Calculations on diffusion of the pair of substitutional O and a vacancy on N sites along the Σ5 (210)[001] symmetric tilt grain boundary in rock-salt TiN with PBEsol (remark: not checked against measurements) yield a point-defect segregation energy from bulk TiN (negative if exothermic) of -0.37 eV.